Computed values

crystal  space group  theory  result
AgSc2PuO8  C2/m  DFT-r2SCAN  net magnetic moment μ 0.00 μB per atom
CuAsTe2  Pnma, no. 62  r²SCAN+rVV10  electron effective mass parallel to the layers 0.29 m_0; electron DOS mass mde 0.61 m_0; effective density of states in the conduction band at 300 K 1.2e+19 per cm³; spacing of the two lowest CBs 0.00 eV; hole effective mass mh* 0.62 m_0; hole mass mh along the layers 0.57 m_0
MgHfWO6  P4_2nm, no. 102  DFT-r2SCAN  in-plane (ab) electron effective mass 3.8 m_0; conduction-band effective mass along c 1.2 m_0
Sc2Pd9Au  P4/mmm, no. 123  DFT-r2SCAN  real part of the dielectric constant at a wavelength of 633 nm 11; imaginary part of the dielectric function at 633 nm 20
YIrPtSi2  P4/nmm, no. 129  DFT-r2SCAN  imaginary part of the interband dielectric function at 0.5 eV 33; imaginary part of the interband dielectric function at 0.75 eV 31; imaginary part of the interband dielectric function at 1 eV 28; imaginary part of the interband dielectric function at 1.25 eV 23; imaginary part of the interband dielectric function at 1.5 eV 14; imaginary part of the interband dielectric function at 2 eV 14
CaLa2Ir2  P4/mbm, no. 127  DFT-r2SCAN  abs(CQ) for La 35.5 MHz; highest La NQR frequency 7.21 MHz
Sc2Nb3Si4  Pnma  DFT-r2SCAN  compression modulus 155 GPa
Ca2Pt3AgGa4  P-4m2, no. 115  DFT-r2SCAN  reflectance at a wavelength of 450 nm 59 %; reflectance at a wavelength of 550 nm 66 %; reflectance at a wavelength of 633 nm 70 %; reflectance at a wavelength of 650 nm 71 %
Sr5Sn2Bi2  Cmce, no. 64  r²SCAN+rVV10  cell volume per atom 36.9 A^3/atom
AgTi3S6  P-31c, no. 163  DFT-r2SCAN  imaginary part of the interband dielectric function at 0.5 eV 2.3; imaginary part of the interband dielectric function at 0.75 eV 1.5; imaginary part of the interband dielectric function at 1 eV 5.8; imaginary part of the interband dielectric function at 1.25 eV 9.4; imaginary part of the interband dielectric function at 1.5 eV 11; imaginary part of the interband dielectric function at 2 eV 7.0
TaSeS2  Pnma, no. 62  DFT-r2SCAN  bandgap calculated with spin–orbit coupling (SOC) 0.00 eV
Pb5Ga2Cl12  C2/m, no. 12  r²SCAN+rVV10  number of 3p electrons per chlorine atom in filled states 5.4; centre of gravity of the occupied Cl 3p states with respect to the top of the valence band -3.20 eV